| Crystal | Case | Functional | Remark | ΔE$_{des}$ of the etch product [eV] |
|---|---|---|---|---|
| fluorinated α-Al2O3(0001), with 10.2 F per nm² | reaction Al(HCOO)* + 2 F* → Al vacancy + AlF2(HCOO)(g) at a top Al atom (originally bonded to 3 F and 3 O), in a rebuilt form of the surface, 1.37 nm² cell | rev-vdW-DF2//r2SCAN+rVV10 | not checked against measurements; the starting site has a lower form; the surface has many rebuilt forms, and lower ones may exist | 4.52 |
| fluorinated monoclinic HfO2(-111), with 18.3 F per nm² | reaction Hf(CF3COO)* + 3 F* → Hf vacancy + HfF3(CF3COO)(g) at a top Hf atom (originally bonded to already come out onto the surface, 6.3 Å from its site, and has 6 F), in a rebuilt form of the surface, 1.31 nm² cell | ωB97M-V//r2SCAN+rVV10 | not checked against measurements; the surface has many rebuilt forms, and lower ones may exist; the surface is metastable, as it has a lower form | 3.32 |
| α-AlF$_3$(01$\bar{1}$2), 5c site | reaction Al(HCOO)2* + F* → Al vacancy + AlF(HCOO)2(g) at a top Al atom (originally bonded to 5 F), 1.92 nm² slab cell | r2SCAN+rVV10 | not checked against measurements; a state may be metastable | 6.48 |
| amorphous ZrF4 | reaction ZrCl4* → Zr vacancy + ZrCl4(g) at a top Zr atom (originally bonded to 6 F), 1.39 nm² cell | r2SCAN+rVV10 | not checked against measurements; a state may be metastable; one site of one small amorphous model | 1.47 |
| surface-fluorinated β-Ga$_2$O$_3$(010), 11.6 F nm⁻² | reaction Ga(dmae)* + 2 F* → Ga vacancy + GaF2(dmae)(g) (dmae = 2-dimethylaminoethoxide) at a top Ga atom (originally bonded to 3 F and 2 O), 1.37 nm² slab cell | rev-vdW-DF2//r2SCAN+rVV10 | not checked against measurements; the surface is metastable, as it has a lower form | 4.53 |